crystal  space group  system  functional  density of states within about 0.4 eV of the Fermi energy [states/eV per atom]  spin polarization near the Fermi level [%]  highest spin moment of any atom [Bohr magnetons]
CrCo2  C2/m, #12  fixed CrRh2 cell  r2SCAN  0.996  -32.13  3.376